First-principles data

| Formula | Symmetry | Theory | Heat of formation [eV atom⁻¹] |
|---|---|---|---|
| Pd₅Pt₂Mn₃ | P4/mmm | PET-OMat-S (machine-learned potential) | -0.18 |